NbW₃S₃Se₅ (Cm) | PBE+D3(BJ) | a-axis length 25.57 Å | b-axis lattice constant 3.267 Å | unit-cell parameter c 5.656 Å | ρ 8.168 g/cm³ | average distance from each atom to its closest neighbor 2.469 Å | conventional unit cell angle β 102.3 deg
phosphorus (P), sheet | MS2 | valence band maximum below the vacuum level 5.35 eV
cesium bromide (CsBr) (Pm-3m), fixed CsI cell | PBE | average distance from each atom to its closest neighbor 4.040 Å | mean Br-site bond distance (CN = 8) 4.040 Å
zirconium nitride (ZrN) (P6₃/mmc) | PBE | ρ 7.205 g/cm³ | average distance from each atom to its closest neighbor 2.299 Å | a-axis length 3.192 Å | unit-cell parameter c 5.495 Å | mean Zr-site bond distance (CN = 6) 2.299 Å; vs observed: ZrN (fcc, Fm-3m): density 7.35 g/cm³
iron palladium (FePd) (P6₃/mmc) | TPSS | electronic DOS in a window of about ±0.2 eV centered on the Fermi energy 0.773 states/eV per atom | ⟨vF⟩ 3.768 10⁵ m/s | spin polarization near the Fermi level -64.31 % | largest on-site spin moment 2.889 Bohr magnetons; vs observed: FePd (CuAu (L1_0) type, ordered, P4/mmm): ordered moment 2.9 μB (for Fe, extrapolated to 0 K, neutron diffraction and magnetization)
ZrVMoSi₆ (P2), (001) plane strained biaxially by +0.8% | PET-MAD-S 1.6 (machine-learned potential) | cell volume per atom 14.2 Å³/atom
YGaS₃ (R3c), under an applied pressure of 0.5 GPa | PBEsol | Debye temperature (elastic) 292.7 K
LiAgMn2F6 (P21/m) | r²SCAN | net magnetic moment μ 0.00 μB/atom
Sr₃FeIr₂O₉ (Cmcm) | PBE+U | a-axis length 5.632 Å | b-axis lattice constant 9.766 Å | unit-cell parameter c 14.10 Å
LaLuY₂O₆ (Pm), -2% axial strain in the [010] direction | PET-OMat-S (machine-learned potential) | cell volume per atom 14.2 Å³/atom
AuCo₄Al₅ (Cm) | SCAN (remark: doubtful: it includes the strain energy of another functional's geometry) | formation enthalpy -0.40 eV/atom
AlIn₂GaAs₄ (P-42m), +1.6% strain along [001], no Poisson relaxation | PBEsol | frequency of the lowest Γ-point optical mode (negative values denote imaginary frequencies) 50.10 cm⁻¹
In₂GaN₃ (P-3m1), (10-10) plane strained biaxially by +2.25% | GFN1-xTB (tight binding) | cell volume per atom 13.4 Å³/atom
wurtzite boron nitride, (0001) plane strained biaxially by -0.75% | non-SCC DFTB (tight binding) | hole effective mass (harmonic mean over directions) 0.799 m_0 | strain energy 1.724 meV atom⁻¹ | avg. in-plane stress (+ = tension) -5.905 GPa
rocksalt aluminum phosphide (Fm-3m) | GFN1-xTB (tight binding) (remark: without LO-TO splitting) | maximum zone-center phonon frequency (no LO-TO splitting) 208 cm⁻¹; vs observed: AlP (F-43m): zone-centre TO phonon 54.6 meV, or 440 cm⁻¹ (300 K)
CdMnTe₂ (P3m1), under an applied pressure of 1.5 GPa | SCAN | net magnetic moment μ 1.25 μB/atom
MgZn₇O₈ (Pm), -0.8% axial strain in the [010] direction | PBE | electron band mass 0.17 m_0
Hf₂MoN₃ (P-3m1) | SevenNet-0 (machine-learned potential) | frequency of the lowest Γ-point optical mode (negative values denote imaginary frequencies) 63.66 cm⁻¹
CsLiNb2Se6 (R32) | MACE-MPA-0 (machine-learned potential) (remark: without LO-TO splitting) | maximum zone-center phonon frequency (no LO-TO splitting) 244 cm⁻¹
Fe₅CoSe₆ (P-3m1) | PBEsol (remark: doubtful: it includes the strain energy of another functional's geometry) | formation enthalpy -0.12 eV/atom
titanium nitride (TiN), under an applied pressure of 12 GPa | PBEsol | electronic DOS in a window of about ±0.2 eV centered on the Fermi energy 0.381 states/eV per atom | ⟨vF⟩ 7.661 10⁵ m/s | unscreened plasma energy averaged over polarisation directions 8.169 eV | directionally averaged resistivity–mean free path product 5.817 10⁻¹⁶ Ω m²; vs observed: TiN (Fm-3m) at ambient pressure: plasma energy 7 eV
Nb₂V₂CN₃ (Imm2), -3% axial strain in the [001] direction | PBEsol | cell volume per atom 9.6 Å³/atom
GeSi3O8 (P2/m) | LDA | hole effective mass (harmonic mean over directions) 1.264 m_0
YGa₂N₃ (P-3m1) | r²SCAN | theoretical energy band gap 1.55 eV
KLiTe (P4/nmm), (001) plane strained biaxially by +1.5% | PBEsol | static dielectric constant ε0 8.7
MoSi2-type Au₂Al, under an applied pressure of 4 GPa | SevenNet-0 (machine-learned potential) | cell volume per atom 16.5 Å³/atom
Cd₂Si₂P₃I₃ (Cm), under an applied pressure of 4 GPa | rev-vdW-DF2 | electronic DOS in a window of about ±0.2 eV centered on the Fermi energy 0.351 states/eV per atom
Ga₆AlAs₆Sb (Cm) | PET-OMat-S (machine-learned potential) | cell volume per atom 24.7 Å³/atom
NbW3S8 (P-6m2) | rev-vdW-DF2 | a-axis length 3.208 Å | unit-cell parameter c 24.61 Å | ρ 6.820 g/cm³ | average distance from each atom to its closest neighbor 2.431 Å
WMoS₃Se (Pm) | LAK (remark: doubtful: it includes the strain energy of another functional's geometry) | formation enthalpy -0.80 eV/atom
SnFe3Mn4O12 (Im-3) | PBE+U | formation enthalpy -1.67 eV/atom
vanadium borate (VBO₃) (R-3c), fixed AlBO₃ cell | MACE-MPA-0 (machine-learned potential) | bulk elastic modulus 341 GPa